Calculated properties

PBEsol gives Ca2TiBiSe6 [R-3] a formation energy from the elements of -1.05 eV per atom.
MACE-MPA-0 (machine-learned potential) predicts that Ag<sub>5</sub>Pd<sub>5</sub>Sn<sub>2</sub> intermetallic [Pmmm, No. 47] (33% unlike-species pairs, Pmmm ordering) has an energy measured from that of the Pmmm ordering with an unlike-pair fraction of 67% of 19.70 meV/atom.
r²SCAN predicts that the cesium potassium chromium fluoride Cs<sub>2</sub>KCrF<sub>6</sub> [Fm-3m, No. 225] has an average electron effective mass of 2.79 m_0.
rev-vdW-DF2 gives PBr2 [P-1] a direction-averaged hole mass m<sub>h</sub> (harmonic mean) of 1.300 m_0.